Calculated properties

r²SCAN+rVV10 predicts that a single Zn adatom on diamond(111), with one H on each top C atom has a distance to the nearest H atom (at the easiest hop's saddle) of 2.91 Å, a height above the clean surface's outermost atom (at the easiest hop's saddle) of 2.60 Å, a Bader charge (at the easiest hop's saddle) of 0.01 e and a magnitude of its Hirshfeld spin moment (at the easiest hop's saddle) of 0.00 μB.